Calculated properties

a-InGaZnO$_4$, Zn atom (bonded to 3 O; to 4 O without the defect; 2.55 Å from the defect) at an O vacancy holding two H (charge +2; as one H on metal and a hydroxyl; the missing O was bonded to 2 Ga and 1 Zn; nearest metals Ga at 1.8 Å, Ga at 1.9 Å, Zn at 2.5 Å, Zn at 3.9 Å and Ga at 3.9 Å) by LAK on r²SCAN geometries (remark: such values missed their lab check; a learned potential made the glass) => ⁶⁷Zn quadrupole coupling C_Q (eQV_zz/h) -50.9 MHz